DFT results

Compound & System & Functional & Remark & Energy of the segregated solute minus that of the solute on a substitutional site in bulk Mo [eV] \\
\hline
Nb at the Σ11 (113)[1$\bar{1}$0] STGB in bcc Mo & substituting for Mo 3.1 Å from the boundary plane, one solute atom per 0.99 nm² & r²SCAN & this method missed its lab check & -0.06 \\